Simulation summary

DFT (PBEsol) gives Mn2PtNi9 (Cmmm) a volume of 11.1 Å³/atom. PET-MAD-S 1.6 (machine-learned potential) gives MgSe (I-43m) a volume of 33.2 Å³/atom. r2SCAN+D3(BJ) predicts that Bi6Se4S2Te3 (No. 2) has a volume of 30.3 Å³/atom. DFT (PBEsol) gives ScZrTiAl (No. 129) a volume of 19.0 Å³/atom.